{"formula": "reaction HCOOH* → HCO* + OH* on Rh(111) precovered with 2.5 Me-amd per nm²", "case": "1.57 nm² cell, Me-amd: N,N'-dimethylacetamidinate", "xc": "rev-vdW-DF2", "remark": "not checked against measurements", "energy change of the surface reaction, each species adsorbed on its own [eV]": -0.07}